Simulation summary

We ran r²SCAN on a (110) slab of Hf₅Te₄ (#87) (top layer Te, then Hf) and found that its direction-averaged surface stress (tensile positive) is -0.7 N/m.
When a (101̄0) slab of hexagonal Laves phase MgIr₂ (top layer Mg₂Ir, then 2 Ir) is calculated with r²SCAN, the direction-averaged surface stress (tensile positive) is 1.7 N/m.
When the (10-10) surface of Sc5Te3 (P63/mcm) (ending in Te over Sc) is calculated with r²SCAN, the direction-averaged surface stress (tensile positive) is 1.5 N/m.
When the (001) surface of Ba2SnTe2Se2 (P21/m) (ending in Ba over Te) is calculated with r²SCAN+rVV10, the direction-averaged surface stress (tensile positive) is 0.0 N/m.
We ran r²SCAN on the (111) surface of Ni3Bi2S2 (C2/m) (ending in half a plane of Ni over S) and found that its direction-averaged surface stress (tensile positive) is 0.7 N/m.
When the (101) surface of FeNiRh4Al2 (P4/mmm) (ending in half a plane of FeNi over 2 Rh) is calculated with r²SCAN, the direction-averaged surface stress (tensile positive) is 2.0 N/m.
When a (201̄) slab of Sr₂InGa₂ (#12) (top layer Sr, then SrGa) is calculated with r²SCAN, the direction-averaged surface stress (tensile positive) is 0.5 N/m.
When a (110) slab of KMnHP₃O₁₀ (#15) (top layer half a plane of MnH, then K) is calculated with r²SCAN+U, the direction-averaged surface stress (tensile positive) is 0.5 N/m.
When the (110) surface of La2Ni5B4 (C2/m) (ending in B over Ni) is calculated with r²SCAN, the direction-averaged surface stress (tensile positive) is 2.1 N/m.
We ran r²SCAN on a (010) slab of Ca₂Nb₂O₇ (#36) (top layer O, then Ca and O) and found that its direction-averaged surface stress (tensile positive) is 0.1 N/m.
When a (010) slab of TaVB₃ (#63) (top layer V, then B) is calculated with r²SCAN, the direction-averaged surface stress (tensile positive) is 2.1 N/m.
When a (100) slab of ThCo₂Sn₂ (#129) (top layer ThCo₂Sn₂, then ThCo₂Sn₂) is calculated with r²SCAN, the direction-averaged surface stress (tensile positive) is 1.6 N/m.
We ran r²SCAN on a (001) slab of Hf₃BN₂ (#71) (top layer HfN, then HfB) and found that its direction-averaged surface stress (tensile positive) is 1.1 N/m.
When a (100) slab of YScPd (#62) (top layer Y, then Sc) is calculated with r²SCAN, the direction-averaged surface stress (tensile positive) is 2.2 N/m.
When a (201) slab of W₂MnB₂ (#127) (top layer B, then W) is calculated with r²SCAN, the direction-averaged surface stress (tensile positive) is 3.8 N/m.
We ran r²SCAN on a (112) slab of SmRh₂B₂C (#139) (top layer B, then SmRh₂C) and found that its direction-averaged surface stress (tensile positive) is 1.4 N/m.
We ran r²SCAN on the (110) surface of Ta4FeP (P4/mcc) (ending in half a plane of Ta over Ta, FeP, Ta, 2 Ta and Ta) and found that its direction-averaged surface stress (tensile positive) is 1.1 N/m.
We ran r²SCAN on a (112̄0) slab of AuAlS₂ (#194) (top layer AuAlS₂, then AuAlS₂) and found that its direction-averaged surface stress (tensile positive) is 0.6 N/m.
When the (010) surface of In2SnBi2 (C2/m) (ending in In2SnBi2 over In2SnBi2) is calculated with r²SCAN+rVV10, the direction-averaged surface stress (tensile positive) is 0.3 N/m.
We ran r²SCAN on a (110) slab of cubic Laves phase GdAl₂ (top layer half a plane of Al, then GdAl) and found that its direction-averaged surface stress (tensile positive) is 0.5 N/m.
When the (110) surface of Ni2HfGa (Fm-3m) (ending in Ni2HfGa over Ni2HfGa) is calculated with r²SCAN, the direction-averaged surface stress (tensile positive) is 4.0 N/m.
We ran r²SCAN on a (105) slab of ThSi2-type YSi₂ (top layer Si, then Y, Si and Si) and found that its direction-averaged surface stress (tensile positive) is 1.4 N/m.
When a (001) slab of MnAl (#51) (top layer Mn, then 2 Al) is calculated with r²SCAN, the direction-averaged surface stress (tensile positive) is 0.5 N/m.
When a (110) slab of Sr₁₁In₃Ga₄ (#225) (top layer 2 In, then 2 Sr and 4 Sr) is calculated with r²SCAN, the direction-averaged surface stress (tensile positive) is 0.4 N/m.